Simulation summary

Within r2SCAN+SOC, Al on the Ga site in Zr₄ZnGa (space group I422) (1/4 substitution) is found to have a D(E) averaged from about 0.4 eV below to about 0.4 eV above E_F of 0.902 states/eV per atom.

Neutral antisite In on the Pd sublattice in PdNiCuIn₂ (space group P3m1) (30-atom cell, chemical potentials of the pure elements) was studied in PBEsol, where its defect formation enthalpy ΔH_f equals 0.4 eV.

RbDyO₂(112̄0) surface (space group R3̄m) (3.5-Å-thick slab) was studied in r2SCAN, where its ionization potential equals 2.5 eV.

Sr substituting for K (site 3 of 3) in K3NaZn2Sn2 (space group Pm) (1 in 12) was studied in PBEsol, where its calculated gap between the highest occupied and lowest unoccupied levels equals 0.000 eV.

Within r2SCAN+rVV10, a neutral Co monovacancy (next to 7 Si) in Ru₃Co₅Si₈ (space group R3) (32-atom supercell) is found to have a D(E) averaged from about 0.4 eV below to about 0.4 eV above E_F of 0.276 states/eV per atom, an electron spin polarization in an energy window around E_F of -24.51 %, a net spin magnetisation per cell of 6.796 μ_B and a maximum local spin moment of 0.968 μ_B.

In on the Ti site in vacancy-ordered double perovskite rubidium hexabromotitanate(IV) (1/4 substitution) was studied in N12 (remark: doubtful: it includes the strain energy of another functional's geometry), where its ΔE_sub equals 3.1 eV.

Sc on the Ti site in L12 TiPd₃ (1/8 substitution) was studied in PBEsol, where its ΔE_sub equals -1.2 eV.

Within HSE06, Pb on the Cu site in CuHg₂InS₄ (space group Pmn2₁) (1/4 substitution) (remark: doubtful: it includes the strain energy of another functional's geometry) is found to have a ΔE_sub of 1.5 eV.

Within HSE06, neutral antisite S on the As sublattice in KAsS₃ (space group P2₁) (30-atom cell, chemical potentials of the pure elements) (remark: doubtful: it includes the strain energy of another functional's geometry) is found to have a defect formation enthalpy ΔH_f of 1.4 eV.

Within rVV10, a sheet of Ca₂HgBr₆ (space group C2/m) (3 ML) is found to have a cleavage energy of 0.2 J m⁻².

The (100) surface of BaNi2Ga2 (space group I4/mmm) (4.2 Å film) was studied in HSE06, where its calculated bandgap equals 0.0 eV.

Within mBEEF, neutral antisite Ti on the Cr sublattice in Ti₄CrCN₄ (space group R3̄m) (40-atom supercell) is found to have a D(E) averaged from about 0.4 eV below to about 0.4 eV above E_F of 0.375 states/eV per atom, an electron spin polarization in an energy window around E_F of -5.42 %, a net spin magnetisation per cell of 5.566 μ_B and a maximum local spin moment of 2.565 μ_B.

Neutral interstitial B in ScPtGa (space group P6̄m2) (36-atom supercell) was studied in TASK (remark: doubtful: the cells may differ in a second way, such as a distortion that only some of them made, so their differences needn't come from the stated change), where its D(E) averaged from about 0.4 eV below to about 0.4 eV above E_F equals 0.397 states/eV per atom.

Neutral interstitial O in CdZn₃S₃Se (space group Cm) (32-atom supercell) was studied in HSE06, where its calculated maximum gap around the Fermi energy equals 2.683 eV and its calculated gap between the highest occupied and lowest unoccupied levels equals 2.683 eV.

The (100) surface of PdAu2Sn6 (space group C2/m) (5.0 Å film) was studied in HSE12s, where its D(E) averaged from about 0.2 eV below to about 0.2 eV above E_F equals 0.418 states/eV per atom.

Au₂Ag₃Cu₂(110) surface (space group Cmmm) (12.0-Å-thick slab) was studied in r2SCAN+SOC, where its E_vac − E_F equals 4.4 eV.

The (001) surface of Ag4Cu (space group P4/nmm) (19.1 Å film) was studied in r2SCAN+D3(BJ), where its E_vac − E_F equals 4.2 eV.

Within r2SCAN, Ba on the Cs site in CsAlTe₃ (space group P2₁/c) (1/8 substitution) is found to have a net spin magnetisation per cell of 1 μ_B and a maximum local spin moment of 0.276 μ_B.

Ba₂LaAu (space group P4mm) was studied in PET-MAD-S 1.6 (machine-learned potential), where its Voigt–Reuss–Hill shear modulus equals 7.74 GPa, its E_VRH equals 20.41 GPa, its elastic constant C11 equals 36.97 GPa, its elastic constant C12 equals 6.19 GPa, its elastic constant C13 equals 13.45 GPa and its elastic constant C33 equals 28.78 GPa.

CaRhSiN(100) surface (space group P4/nmm) (5.8-Å-thick slab) was studied in HSE06 (remark: doubtful), where its E_vac − E_F equals 3.7 eV.

Y₆AgAuZn₄ (space group I4/mmm) was studied in OFR2, where its calculated bandgap equals 0.0 eV.

Within HSE06, the (0001) face of triiron silicide (Fe₃Si) (space group P6₃/mmc) (4.1-Å-thick slab) is found to have a D(E) averaged from about 0.2 eV below to about 0.2 eV above E_F of 0.363 states/eV per atom, an electron spin polarization in an energy window around E_F of -12.76 % and a maximum local spin moment of 3.032 μ_B.

Sc₄Ir₃Ag(112̄0) surface (space group R3̄m) (11.4-Å-thick slab) was studied in HSE06 (remark: doubtful: it includes the strain energy of another functional's geometry), where its surface energy per unit area equals 1.6 J m⁻².

Within r2SCAN-L, a neutral Sn monovacancy (8-fold site) in HfSn₂SiO₈ (space group I4̄m2) (48-atom cell, chemical potentials of the pure elements) (remark: doubtful: it includes the strain energy of another functional's geometry) is found to have a defect formation enthalpy ΔH_f of 11.2 eV.

Within PET-MAD-S 1.6 (machine-learned potential), In₃GaAs₂Sb₂(100) surface (space group C2/m) (6.7-Å-thick slab) is found to have a surface energy per unit area of 0.7 J m⁻².

Within PBEsol, Fe on the Pt site (next to 2 In and 10 Pt) in Pt₅In (space group P6̄2m) (1/30 substitution) is found to have a ΔE_sub of -0.2 eV.

Within MACE-MPA-0 (machine-learned potential), MgCd3S2Se2 (space group R3m) is found to have an enthalpy of formation of -0.8 eV/atom.

H substituting for O (site 1 of 2) in CdBi2PbO6 (space group R3) (1 in 24) was studied in HISS, where its net spin magnetisation per cell equals 1 μ_B and its maximum local spin moment equals 0.210 μ_B.

Within optB88-vdW, the (100) surface of YIrPtSi2 (space group P4/nmm) (4.1 Å film) is found to have a D(E) averaged from about 0.2 eV below to about 0.2 eV above E_F of 0.762 states/eV per atom.

Mo (space group Im-3m) was studied in WC, where its D(E) averaged from about 0.4 eV below to about 0.4 eV above E_F equals 0.675 states/eV per atom.

The (010) surface of Ba2CaUO6 (space group P21/c) (6.1 Å film) was studied in LDA, where its surface energy per unit area equals 1.2 J m⁻².

Within HSE06, BaFeP(100) surface (space group P4/nmm) (13.3-Å-thick slab) (remark: doubtful: it includes the strain energy of another functional's geometry) is found to have a surface energy per unit area of 1.0 J m⁻².